Calculated properties

Compound  System  Method  Remark  Result
bare W(110)  reaction MoOCl4 → MoOCl3* + Cl* at a full inhibitor layer of bis(dimethylamino)dimethylsilane (bound by SiMe2(NMe2)2 → SiC4H12N* + C2H6N*; 1.3 per nm²), 1.48 nm² cell  optB88-vdW//r2SCAN+rVV10  not checked against measurements; other bonds change too  reaction energy (from the separated reactants to the adsorbed products) -4.81 eV
hydrogen-passivated germanium (001) surface with 2×1 periodicity  reaction Si (second layer) + Ge (top layer) → Si (top layer) + Ge (second layer) (direct exchange between the top two layers; the two bonded atoms swap places directly, with no adatom or vacancy to help), 2.56 nm² cell  r2SCAN+rVV10  not checked against measurements  reaction energy -0.13 eV
CH3C(O)CHC(CH2)O* + O* -> CH2C(O)CHC(CH2)O* + OH* on Mo (111)  -  optB88-vdW//rev-vdW-DF2  not checked against measurements  reaction energy (each species adsorbed separately) 0.31 eV
CH3NCH2CH* dissociation into CH3N* and CH2CH* on the Ni/Si-terminated NiSi(111) surface  -  RPBE//rev-vdW-DF2  not checked against measurements  reaction energy (each species adsorbed separately) -0.51 eV